gaseous C2F, name: fluoroethynyl radical | ωB97X-D3(BJ) | minimum Hirshfeld atomic charge q(C) -0.16 e | maximum C partial atomic charge (Hirshfeld) 0.11 e | Hirshfeld partial charge on fluorine 0.04 e | minimum Hirshfeld spin population on any C atom 0.44 | highest Hirshfeld atomic spin density on any C atom 0.46 | F Hirshfeld spin population 0.10